SnSiGe<sub>2</sub> in R3m
functional: MACE-MPA-0 (machine-learned potential)
energy of formation: 0.1 eV per atom